Calculated properties

CdMg$_{4}$S$_{5}$ (R3m, rhombohedral) was studied in DFT (PBEsol), where its calculated direct gap E$_{g}$,dir equals 2.243 eV.